First-principles data

Within r²SCAN+rVV10, Ti2Ru (100) in I4/mmm, #139 (7.6 Å thick film) is found to have an E_surf of 2.92 J/m².
Within PET-OMat-S (machine-learned potential), Sc5SbTe4 (100) in I4/m, #87 (9.2 Å thick film) is found to have an E_surf of 0.46 J/m².
Cs2Te3 (110) in Cmc21, #36 (13.7 Å thick film) was studied in PBEsol, where its E_surf equals 0.17 J/m².
Within r²SCAN+D4, the (11-20) surface of CdZn2S2Se in R3m (9.8 Å film) is found to have an E_surf of 0.42 J/m².
The (11-20) surface of Ti4AlSiN2 in P-6m2 (4.4 Å film) was studied in LDA (remark: doubtful: it includes the strain energy of another functional's geometry), where its E_surf equals 2.53 J/m².
BaSrCuGe (11-20) in R3m, #160 (10.8 Å thick film) was studied in optB88-vdW (remark: doubtful: it includes the strain energy of another functional's geometry), where its E_surf equals 0.59 J/m².
The (100) surface of SrZn3 in Pmmn (6.4 Å film) was studied in HSE06 (remark: doubtful: it includes the strain energy of another functional's geometry), where its E_surf equals 0.71 J/m².
Within SevenNet-0 (machine-learned potential), the (001) surface of Ta3Zn2N in P4132 (3.5 Å film) is found to have an E_surf of 2.11 J/m².
Within PBEsol, Sc2Co3Al (10-10) in P63/mmc, #194 (4.3 Å thick film) is found to have an E_surf of 2.07 J/m².
Bi3AsSe3 (010) in P21/m, #11 (10.5 Å thick film) was studied in HSE06, where its E_surf equals 0.43 J/m².
Within HSE06, AuAlS2 (110) in P2/c, #13 (9.4 Å thick film) is found to have an E_surf of 0.60 J/m².
Within r2SCAN, NbW4Mo (11-20) in P3m1, #156 (6.7 Å thick film) is found to have an E_surf of 3.37 J/m².